- triclinic barium hexafluoroarsenate [P1, No. 1]: r²SCAN+rVV10 number of electrons in occupied 5p states per Ba atom 6.0, mean energy of the filled barium 5p states measured from the valence band edge -8.49 eV, number of electrons in occupied 4s states per As atom 0.6, mean energy of the filled arsenic 4s states measured from the valence band edge -8.22 eV, number of electrons in occupied 4p states per As atom 0.9, mean energy of the filled arsenic 4p states measured from the valence band edge -4.46 eV
- trigonal BiAlAsO6 [P-31c, No. 163]: DFT-r2SCAN number of electrons in occupied 4s states per As atom 0.7, As 4s-band center vs. EF (occupied states) -9.97 eV, number of electrons in occupied 4p states per As atom 1.2, As 4p-band center vs. EF (occupied states) -6.07 eV, number of electrons in occupied 2p states per O atom 5.0, O 2p-band center vs. EF (occupied states) -3.43 eV
- tetragonal Rb4InBr5 [I4, No. 79]: r²SCAN+rVV10 number of electrons in occupied 4p states per Rb atom 6.0, mean energy of the filled rubidium 4p states measured from the valence band edge -10.25 eV, number of electrons in occupied 5s states per In atom 1.9, mean energy of the filled indium 5s states measured from the valence band edge -2.45 eV, number of electrons in occupied 5p states per In atom 0.9, number of electrons in occupied 4p states per Br atom 5.7
- trigonal RbCdUBr6 [P-31c, No. 163]: r²SCAN+U number of electrons in occupied 4p states per Rb atom 6.0, mean energy of the filled rubidium 4p states measured from the valence band edge -11.26 eV, number of electrons in occupied 4d states per Cd atom 10, mean energy of the filled cadmium 4d states measured from the valence band edge -9.06 eV, number of electrons in occupied 6d states per U atom 1.7, number of electrons in occupied 5f states per U atom 3.2
- RhMoO4 [I41md]: r²SCAN+U number of electrons in occupied 4d states per Rh atom 7.2, mean energy of the filled rhodium 4d states measured from the valence band edge -2.87 eV, number of electrons in occupied 4d states per Mo atom 3.6, mean energy of the filled molybdenum 4d states measured from the valence band edge -4.69 eV, number of electrons in occupied 2p states per O atom 4.8, mean energy of the filled oxygen 2p states measured from the valence band edge -4.74 eV
- cubic ScIrCuAl [F-43m, No. 216]: DFT-r2SCAN number of electrons in occupied 3d states per Sc atom 2.0, Sc 3d-band center vs. EF (occupied states) -2.80 eV, number of electrons in occupied 5d states per Ir atom 8.2, Ir 5d-band center vs. EF (occupied states) -3.00 eV, number of electrons in occupied 3d states per Cu atom 9.7, Cu 3d-band center vs. EF (occupied states) -3.53 eV
- monoclinic ordered BaTe0.25Se0.25S0.5 [P2/m, No. 10]: r²SCAN+rVV10 number of electrons in occupied 5p states per Ba atom 6.0, mean energy of the filled barium 5p states measured from the valence band edge -12.16 eV, number of electrons in occupied 5s states per Te atom 1.8, mean energy of the filled tellurium 5s states measured from the valence band edge -9.06 eV, number of electrons in occupied 5p states per Te atom 5.4, mean energy of the filled tellurium 5p states measured from the valence band edge -0.77 eV
- Ba8Bi4O17 [I4mm]: DFT-r2SCAN number of electrons in occupied 5p states per Ba atom 5.9, mean energy of the filled barium 5p states measured from the valence band edge -11.85 eV, number of electrons in occupied 6s states per Bi atom 1.1, mean energy of the filled bismuth 6s states measured from the valence band edge -9.01 eV, number of electrons in occupied 6p states per Bi atom 1.2, mean energy of the filled bismuth 6p states measured from the valence band edge -4.24 eV
- trigonal ordered Ba0.5Sr0.5PtAs [P-3m1, No. 164]: r²SCAN+rVV10 number of electrons in occupied 5p states per Ba atom 6.0, Ba 5p-band center vs. EF (occupied states) -13.23 eV, number of electrons in occupied 5d states per Pt atom 9.2, Pt 5d-band center vs. EF (occupied states) -3.00 eV, number of electrons in occupied 4s states per As atom 1.7, As 4s-band center vs. EF (occupied states) -11.06 eV
- Ca3Rh6As5 [Pmmn]: DFT-r2SCAN number of electrons in occupied 4d states per Rh atom 8.4, Rh 4d-band center vs. EF (occupied states) -2.96 eV, number of electrons in occupied 4s states per As atom 1.6, As 4s-band center vs. EF (occupied states) -12.12 eV, number of electrons in occupied 4p states per As atom 3.7, As 4p-band center vs. EF (occupied states) -4.41 eV
- tetragonal BaRhIrB2 [I-4m2, No. 119]: DFT-r2SCAN number of electrons in occupied 2p states per B atom 2.5, B 2p-band center vs. EF (occupied states) -3.89 eV
- monoclinic TlNpGeSe3 [P2_1/m, No. 11]: r²SCAN+rVV10 number of electrons in occupied 6s states per Tl atom 1.9, mean energy of the filled thallium 6s states measured from the valence band edge -5.60 eV, number of electrons in occupied 6p states per Tl atom 0.9, number of electrons in occupied 6d states per Np atom 2.0, number of electrons in occupied 5f states per Np atom 4.2, mean energy of the filled neptunium 5f states measured from the valence band edge -0.74 eV
- monoclinic HfZr2Ni2Pd2As4 [Pm, No. 6]: DFT-r2SCAN number of electrons in occupied 5d states per Hf atom 3.1, Hf 5d-band center vs. EF (occupied states) -3.16 eV, number of electrons in occupied 4d states per Zr atom 3.1, Zr 4d-band center vs. EF (occupied states) -3.00 eV, number of electrons in occupied 3d states per Ni atom 8.9, Ni 3d-band center vs. EF (occupied states) -2.18 eV
- hexagonal Sc3Rh2PdSn3 [P-62m, No. 189]: DFT-r2SCAN number of electrons in occupied 5s states per Sn atom 1.4, Sn 5s-band center vs. EF (occupied states) -8.07 eV, number of electrons in occupied 5p states per Sn atom 3.0, Sn 5p-band center vs. EF (occupied states) -3.17 eV
- monoclinic BaLa8Ir5 [C2/m, No. 12]: DFT-r2SCAN number of electrons in occupied 5p states per Ba atom 6.0, Ba 5p-band center vs. EF (occupied states) -14.87 eV, number of electrons in occupied 5d states per La atom 2.1, La 5d-band center vs. EF (occupied states) -2.25 eV, number of electrons in occupied 4f states per La atom 0.2, La 4f-band center vs. EF (occupied states) -2.27 eV
- triclinic C26H26Br2CuN6O2S2 [P-1, No. 2]: r²SCAN+rVV10 number of electrons in occupied 2p states per N atom 3.4, mean energy of the filled nitrogen 2p states measured from the valence band edge -6.02 eV, number of electrons in occupied 1s states per H atom 0.6, mean energy of the filled hydrogen 1s states measured from the valence band edge -6.46 eV, number of electrons in occupied 3d states per Cu atom 9.3, mean energy of the filled copper 3d states measured from the valence band edge -2.74 eV